DFT results

Q: What does hybrid DFT (HSE06) give for tetragonal PdNb2 (P4/nmm)?
A: The near-Fermi-level density of states (DOS, window half-width ≈ 0.2 eV) is 0.633 states/eV per atom.

Task: estimate the DFT-PBEsol result for monoclinic AgMgSe2O6 (C2/m) (uniaxial strain ε = +1.2% along [100]).
Answer: near-Fermi-level density of states (DOS, window half-width ≈ 0.2 eV) 0.232 states/eV per atom, energy difference ΔE with respect to the unstrained lattice 0.155 meV per atom and stress along the uniaxial loading direction (positive for tension) 0.306 GPa

Task: estimate the rMS-RPBEl result for tetragonal AgIrTi2 (P4/mmm).
Answer: near-Fermi-level density of states (DOS, window half-width ≈ 0.2 eV) 0.865 states/eV per atom and average Fermi velocity 2.943 10⁵ m/s

Task: estimate the r2SCAN+SOC result for Pt5AlGe (P4/mmm).
Answer: near-Fermi-level density of states (DOS, window half-width ≈ 0.2 eV) 0.449 states/eV per atom

Task: estimate the OFR2 result for tetragonal In2AuPd5 (I4/mmm) (remark: doubtful: the average over energy may be far from the value at the Fermi level itself, and can even change the other way).
Answer: near-Fermi-level density of states (DOS, window half-width ≈ 0.2 eV) 0.528 states/eV per atom

Task: estimate the DFT-PBEsol result for C16 NiZr2 (I4/mcm) (+2.25% axial strain along [110] at fixed cross-section).
Answer: near-Fermi-level density of states (DOS, window half-width ≈ 0.2 eV) 1.074 states/eV per atom, energy difference ΔE with respect to the unstrained lattice 4.524 meV per atom and stress along the uniaxial loading direction (positive for tension) 3.510 GPa

Q: What does HISS give for tetragonal Al3Co4Ge (P4/mmm) ((001)-plane biaxial strain: -3%) (remark: doubtful: the cells may be in different spin or electronic states, so their differences needn't come from the stated change)?
A: The near-Fermi-level density of states (DOS, window half-width ≈ 0.2 eV) is 0.142 states/eV per atom, the spin polarisation near the Fermi level is 13.88 %, the highest spin moment of any atom is 0.990 μB and the energy difference ΔE with respect to the unstrained lattice is 0.245 meV per atom.

Task: estimate the DFT-PBEsol result for Zr2N (Pnnm).
Answer: near-Fermi-level density of states (DOS, window half-width ≈ 0.2 eV) 0.524 states/eV per atom, direction-averaged Drude plasma frequency 3.989 eV, orientation-averaged ρλ product 14.22 10⁻¹⁶ Ω m² and energy relative to the P42/mnm phase 0.00 meV per atom